Simulation summary

| Compound | Case | Method | Remark | Result |
|---|---|---|---|---|
| ZB gallium arsenide | Be replacing Ga neighboring a vacant As site, charge -1, spin 1/2, about Cs symmetry, nucleus: Ga with 3 As at 2.49 Å, with the most spin | r2SCAN on HSE06 geometries | this charge is never the stable one; the isotropic part lacks core polarization; in a test radical the isotropic part was over 25% off the all-electron value | A_iso(⁶⁹Ga) 2089 MHz; ⁶⁹Ga anisotropic hyperfine parameter b (A∥ = a + 2b) 70.6 MHz |
| clean (111) surface of iridium | intact adsorbed TiI4, adsorbate coverage of 0.98 per nm² | r2SCAN on r2SCAN+rVV10 geometries | partly dissociated, with a bond stretched by over 18%; at best metastable, as a reacted form is lower | work function of the adsorbate-covered surface 4.31 eV |
| diamond-cubic germanium | substitutional Nb impurity, chemical potentials referenced to the elemental phases | rev-vdW-DF2 with HSE06 band edges | an unsure finite-size correction; not checked against measurements | formation energy (E_F = E_g/2) 2.84 eV; ground-state defect charge for E_F − E_V = E_g/2 -1 e |
| amorphous Ga-Zn oxide (Ga:Zn = 1:1) | O atom (bonded to 3 Ga; 2.12 Å from the defect) at an O vacancy (charge +2; the missing O was bonded to 2 Ga and 1 Zn; nearest metals Ga at 2.0 Å, Ga at 2.1 Å, Zn at 2.5 Å, Ga at 3.3 Å and Ga at 3.4 Å) | r²SCAN | such values missed their lab check; a learned potential made the glass | ¹⁷O quadrupolar coupling constant C_Q 5.85 MHz; quadrupole asymmetry parameter η 0.28 |